formula	space group	case	method	remark	result
BiSb2GaTe6	Cm	neutral vacancy on the Sb sublattice (V_Sb) (site 2 of 2), periodic cell with 30 atoms	rVV10	-	mean radial displacement of the defect's first coordination shell (positive outward) -0.077 Å; maximum atomic displacement in the host lattice 0.642 Å
Co2MnScC	P2/m	neutral vacancy on the Sc sublattice (V_Sc), periodic cell with 30 atoms	DFT-PBEsol	-	mean radial displacement of the defect's first coordination shell (positive outward) -0.050 Å; maximum atomic displacement in the host lattice 0.212 Å
ordered In0.6Ga0.4As0.4Sb0.6	Imm2	neutral vacancy on the As sublattice (V_As) (next to 4 Ga), periodic cell with 30 atoms	DFT-r2SCAN	-	mean radial displacement of the defect's first coordination shell (positive outward) 0.106 Å; maximum atomic displacement in the host lattice 0.736 Å
Cu5S4	I-42m	neutral vacancy on the Cu sublattice (V_Cu) (site 2 of 3), periodic cell with 36 atoms	DFT-PBEsol	-	mean radial displacement of the defect's first coordination shell (positive outward) 0.102 Å; maximum atomic displacement in the host lattice 0.325 Å
GaIn2P3	Pmn2_1	neutral vacancy on the Ga sublattice (V_Ga), periodic cell with 24 atoms	DFT-r2SCAN	-	mean radial displacement of the defect's first coordination shell (positive outward) -0.631 Å; maximum atomic displacement in the host lattice 2.293 Å
Pd9MnHf2	P4/mmm	neutral vacancy on the Pd sublattice (V_Pd) (site 2 of 4), periodic cell with 24 atoms	DFT-r2SCAN	-	mean radial displacement of the defect's first coordination shell (positive outward) -0.024 Å; maximum atomic displacement in the host lattice 0.058 Å
NaCaCrH6	F-43m	neutral Cr vacancy, 36-atom cell	DFT-PBEsol	doubtful: the result may have an error that comes from the set-up or the analysis	mean radial displacement of the defect's first coordination shell (positive outward) -0.722 Å
Zn4Ni3	P6_3/m	neutral vacancy on the Ni sublattice (V_Ni), periodic cell with 28 atoms	DFT-r2SCAN	-	mean radial displacement of the defect's first coordination shell (positive outward) -0.015 Å; maximum atomic displacement in the host lattice 0.145 Å
LaCo	P63/mmc	neutral La vacancy, 32-atom cell	DFT-PBEsol	-	mean radial displacement of the defect's first coordination shell (positive outward) 0.086 Å; maximum atomic displacement in the host lattice 0.316 Å
Ba4BiP	P4/mmm	neutral Bi vacancy, 24-atom cell	DFT-r2SCAN	-	mean radial displacement of the defect's first coordination shell (positive outward) 0.007 Å; maximum atomic displacement in the host lattice 0.020 Å
AlIr2Mg2	Immm	neutral vacancy on the Mg sublattice (V_Mg), periodic cell with 30 atoms	DFT-r2SCAN	-	mean radial displacement of the defect's first coordination shell (positive outward) -0.027 Å; maximum atomic displacement in the host lattice 0.186 Å
AuBe12	I4/mmm	neutral vacancy on the Be sublattice (V_Be) (site 2 of 3), periodic cell with 52 atoms	DFT-r2SCAN	-	mean radial displacement of the defect's first coordination shell (positive outward) -0.005 Å; maximum atomic displacement in the host lattice 0.239 Å